Calculated properties

crystal	space group	functional	remark	E_f [eV per atom]
BaMoS3	Pm-3m, No. 221	DFT (PBEsol)	-	-1.17
As5B2In3	Imm2, No. 44	DFT-LDA	doubtful: it includes the strain energy of another functional's geometry	0.07